Calculated properties

InGaZnO4 in the amorphous phase, O atom (bonded to 1 In and 2 Ga; 2.95 Å from the defect) at an O vacancy (charge 0; the missing O was bonded to 3 In and 1 Ga; nearest metals Ga at 1.8 Å, In at 2.0 Å, In at 2.3 Å, In at 2.6 Å and Ga at 3.6 Å) | HSE06 on r2SCAN geometries (remark: such values missed their lab check; a learned potential made the glass; it may ionize in a larger cell) | ¹⁷O quadrupole coupling C_Q (eQV_zz/h): 5.92 MHz